First-principles data

CdMg5Te2SSe3 (Pmm2) / vdW-DF2 (remark: doubtful: the cell and its end members may not have kept one structure) / alloy formation enthalpy from the Pmm2 parent compounds Mg5CdS3Se3 and Mg5CdTe3Se3: 16.10 meV/atom